Q: What does PBEsol give for a tetragonal Al2InZr(100) slab (I-4m2) (8.0 Å film) (remark: doubtful)?
A: The near-Fermi-level density of states (DOS, window half-width ≈ 0.2 eV) is 0.572 states/eV per atom.

Q: What does OFR2 give for tetragonal Pd5Se8 (I-4m2)?
A: The near-Fermi-level density of states (DOS, window half-width ≈ 0.4 eV) is 0.443 states/eV per atom.

Q: What does HSE06 give for a monoclinic ZnNi4O5(100) slab (C2/m) (4.3 Å film) (remark: not the ground state; doubtful: it includes the strain energy of another functional's geometry)?
A: The surface energy γ is 3.16 J m⁻².

Task: estimate the SG4 result for a neutral Al_{i} center in hexagonal AlTi4AsN2 (P-6m2) (32-atom cell, from the pure elements) (remark: doubtful: it includes the strain energy of another functional's geometry).
Answer: ΔE_f 1.95 eV

Task: estimate the BLYP result for a C_{P} center in tetragonal ZrP2S6 (P42/m) (1 in 8) (remark: doubtful: it includes the strain energy of another functional's geometry).
Answer: substitutional energy 2.42 eV

Task: estimate the r²SCAN+D3(BJ) result for Sb substituting for Mo in W2TiMoS8 (P3m1) (1 in 4).
Answer: substitutional energy 5.53 eV

Q: What does PBEsol give for the (110) surface of Rb2KOCl (Cmcm) (7.9 Å film)?
A: The EA is 0.98 eV.

Task: estimate the HSE06 result for YCo2P2 (P-3m1).
Answer: near-Fermi-level density of states (DOS, window half-width ≈ 0.4 eV) 0.454 states/eV per atom

Q: What does SOGGA give for hexagonal Ag2Nb (P6/mmm)?
A: The V/N is 16.4 Å³/atom.

Q: What does MACE-MPA-0 (machine-learned potential) give for a rhombohedral YCaSeS(11-20) slab (R3m) (9.9 Å film)?
A: The surface energy γ is 0.79 J m⁻².

Task: estimate the TASK result for Y3Sc4InN8 (P-4m2).
Answer: theoretical largest spacing between adjacent energy levels near the Fermi level 1.206 eV and theoretical ε(lowest unoccupied) − ε(highest occupied) 1.206 eV

Task: estimate the MS-PBEl result for a (110)-oriented slab of BiAuPd2 (about 9 Å thick, with Pt for the outermost Au).
Answer: theoretical band gap 0.00 eV

Task: estimate the PBEsol result for monoclinic Zn2Cd3CaN2As2 (Pm).
Answer: V/N 17.8 Å³/atom

Q: What does N12 give for a neutral Ag-on-Au antisite (next to 4 Ag and 8 Au) in Au2Ag (I41/amd) (24-atom cell, Au-rich) (remark: doubtful: it includes the strain energy of another functional's geometry)?
A: The ΔE_f is 0.08 eV.

Q: What does HSE06 give for hexagonal Ag5Pt (P-6m2) (remark: doubtful)?
A: The near-Fermi-level density of states (DOS, window half-width ≈ 0.4 eV) is 0.290 states/eV per atom.

Task: estimate the PET-OMat-S (machine-learned potential) result for a Hf_{Ca} center in ilmenite-type SnCaO3 (1 in 6).
Answer: substitutional energy -0.28 eV

Q: What does SevenNet-l3i5+D3(BJ) (machine-learned potential) give for a monoclinic HfIn2SiO7(010) slab (Cm) (4.4 Å film)?
A: The surface energy γ is 1.30 J m⁻².

Task: estimate the SCAN+rVV10 result for the (11-20) surface of SrNiTeO6 (P312) (10.0 Å film) (remark: doubtful: the cells may be in different spin or electronic states, so their differences needn't come from the stated change).
Answer: valence band maximum below the vacuum level 6.41 eV

Task: estimate the HSE06 result for Au substituting for Pt in L12 Pt3Ag (Pm-3m) (1 in 24).
Answer: substitutional energy 0.23 eV

Task: estimate the r²SCAN+rVV10 result for a cubic In2Ti6O(111) slab (Fm-3m) (19.1 Å film).
Answer: surface energy γ 2.29 J m⁻²

Task: estimate the PBEsol+DMFT result for an Au_{Ru} center in cubic RuO2 (Pa-3) (1 in 16).
Answer: maximum PM-phase persistent d-shell moment 0.958 Bohr magnetons and maximum equal-time d-shell moment 1.903 Bohr magnetons

Task: estimate the HSE12s result for a (001) film of Ti2Co (about 10 Å thick ({100} on the underlying cubic axes), with Zr for the outermost Ti).
Answer: work function φ 3.70 eV

Task: estimate the r²SCAN+D3(BJ)-ATM result for a neutral O_{i} center in orthorhombic GaIn6N7 (Imm2) (28-atom cell, from the pure elements).
Answer: ΔE_f 0.35 eV

Q: What does PBEsol give for Pb3Sn2Se2Te3 (C2/m)?
A: The formation energy per atom is -0.39 eV per atom.